Computed values

- Ga3 Se7 W2 (P-6, #174): HSE06 computed band gap 1.89 eV
- Bi1 Na1 S1 Te1 (P21/m, #11): r2SCAN+rVV10 bulk modulus 39 GPa
- CsSe3S3 (P-1): HSE06 computed least direct gap 2.06 eV
- As7 Li2 Te12 (Cm, #8): r2SCAN volume 28.4 Å³ per atom
- Sb2 Si1 Zr6 (P-6, #174): r2SCAN energy of formation -0.71 eV per atom
- Ba1 K2 O16 P4 V2 (P-1, #2): r2SCAN+U bulk modulus 52 GPa
- manganese aluminum (Pmma, #51): r2SCAN bulk modulus 89 GPa
- B6 Mg2 Rh1 (Pbam, #55), (021) surface: r2SCAN surface energy 2.03 J/m²
- B8 Cd4 Pb1 Zr5 (P-3m1, #164): r2SCAN net moment 0.00 μB per atom
- PKU-5 (Al4B6O15): r2SCAN+rVV10 energy above competing phases 30 meV/atom, cohesive energy 6.69 eV/atom
- perovskite BiRhO3: HSE06 volume 12.6 Å³ per atom
- Ca11Pb2Ge17O48 (P1): HSE06 volume 11.9 Å³ per atom
- Ag3NbSe4 (P-43m): HSE06 computed band gap 2.20 eV
- tetragonal strontium stannate (I4/mcm, #140): r2SCANh energy of formation -2.47 eV per atom
- LaZn3AlTi3O12 (R-3): r2SCAN density 5.63 g/cm³, energy above competing phases 66 meV/atom, cohesive energy 5.85 eV/atom
- Ca1 Pd6 Y1 (Fm-3m, #225): r2SCAN net moment 0.00 μB per atom